* adsorbate-free Pt(111), surface Pt atom (bonded to H and 9 Pt; level with the adsorbate-free surface's top heavy atom; one of 3 alike) beside the adsorbed product of the step Ru(dmbd)(CO)3 → C9H9O3Ru* + H* (Ru(dmbd)(CO)3 dissociates at a C-H bond of one of the diene's methyls; dmbd = 2,3-dimethylbutadiene), at a coverage of 0.94/nm²: r²SCAN on r²SCAN+rVV10 geometries (remark: the program warned about the relaxation's electronic state; the product may have lower forms) Bader charge of Pt (ground state) -0.04 e, Bader charge of Pt (with the core hole, counting its charge) 0.03 e, range of the initial-state Pt 4f7/2 shifts over the like atoms (highest less lowest) 0.05 eV
* one Pt atom on a free-standing h-BN sheet, one layer thick, with a 21.8° grain boundary built from 5-7 dislocation cores with B-B bonds, landing site when arriving from above: r²SCAN+rVV10 Bader charge of Pt -0.94 e, Hirshfeld moment of Pt 0.00 μB, net spin moment 0 μB, shortest Pt-B distance 1.97 Å
* cubic cobalt disilicide [Fm-3m, No. 225], Pt incorporated on the Co sublattice (PtCo): r2SCAN Bader charge of Pt -2.41 e, magnetic moment of Pt 0.0 μB, relaxation volume 9.0 Å³, shortest Pt-Si distance 2.45 Å
* cubic gold [Fm-3m, No. 225], Pt on Au's site at the intrinsic stacking fault on (111): r²SCAN (VASP) Bader charge of Pt (on the site nearest the fault plane) -0.1 e, shortest Pt-Au distance (on the site nearest the fault plane) 2.894 Å, displacement of Pt off its site (on the site nearest the fault plane) 0.01 Å, Bader charge of Pt (far from the fault) -0.1 e, shortest Pt-Au distance (far from the fault) 2.890 Å, displacement of Pt off its site (far from the fault) 0.00 Å